Calculated properties

Ca1 O1 P1 Sc1 in Pmma, No. 51; r2SCAN meta-GGA (remark: doubtful: the gap is so narrow that the bands may be inverted); electron effective mass 0.16 m₀
Nb3 Pt1 Ta1 in Cm, No. 8; DFT (PBEsol); bulk modulus B 214 GPa
Al2 As1 B1 P2 in I-4m2, No. 119, +2% [100] uniaxial strain; PET-OMat-S (machine-learned potential); directionally averaged lattice thermal conductivity κ_L at 300 K 22.24 W/(m K); κ_lat ⊥ c at 300 K 25.96 W/(m K); average lattice thermal conductivity of the isotopically pure crystal at 300 K 22.34 W/(m K)
Al3 Pt1 Ta2 in R-3m, No. 166; HSE06 hybrid DFT; computed E_gap 0.0 eV
Cd1 Hg1 Mg2 Te5 Zn1 in Cm, No. 8; SevenNet-l3i5 (machine-learned potential); ΔE_f -0.6 eV/atom
Ga1 Mg1 Pt2 in P4/mmm, No. 123; DFT (PBEsol); volume 15 Å3/atom
P1 Si1 Ta2 in P4mm, No. 99; HSE12s; volume 15 Å3/atom
A15 V3Au in Pm-3n, -1.2% biaxial strain in the (001) plane; r2SCAN meta-GGA (remark: doubtful: the average over energy may be far from the value at the Fermi level itself, and can even change the other way); electronic density of states near the Fermi level (within about 0.2 eV) 1.612 states/eV per atom